DFT results

C$_3$H$_3$N$_7$O$_3$ in #2 (-1.6% (100) biaxial strain) was studied in HSE06+D3, where its maximum first-shell H–neighbour separation r$_{max}$ equals 1.090 Å and its out-of-plane strain ε$_⊥$ for the (100) orientation equals 0.855 %.
ZrCo6Si6 in P6/mmm was studied in PBEsol, where its electronic DOS in a window of about ±0.4 eV centered on the Fermi energy equals 0.642 states/eV per atom.
Within r²SCAN, LuSc$_5$Se$_4$O$_4$ in #2 is found to have a calculated electronic band gap of 0.00 eV.
Within PBEsol, Mn$_2$FeCo$_4$Ni$_5$ in #25 (+1.5% (001) biaxial strain) is found to have a magnetic moment of 1.28 μB/atom.
IrCoNi2Si8 in R-3m (at 6 GPa) was studied in optB88-vdW, where its electronic DOS in a window of about ±0.4 eV centered on the Fermi energy equals 0.201 states/eV per atom.
ScRhIn5 in P4/mmm was studied in PBEsol, where its electronic DOS in a window of about ±0.2 eV centered on the Fermi energy equals 0.325 states/eV per atom.
Within LDA, a two-dimensional crystal of ordered PbS$_{0.5}$Se$_{0.5}$ (remark: doubtful) is found to have an electron affinity of 3.34 eV.
Within PET-OMat-S+D3(BJ) (machine-learned potential), ordered AlTe$_{0.5}$Se$_{0.5}$ in #156 is found to have a bulk modulus of 28 GPa.
Within r2SCAN+rVV10, MgHgS2 in P21/m is found to have a hole eff. mass (directional harmonic avg.) of 0.462 m_0.
Within LDA, Ni3In in P63/mmc is found to have a magnetic moment of 0.09 μB/atom.
Within HSE06, In2PAs in Pm (+2.4% biaxial strain in the (001) plane) is found to have a calculated electronic band gap of 0.57 eV.
Within r²SCAN, KAlSe$_2$ in #140 is found to have a CBM effective mass of 0.24 m_0.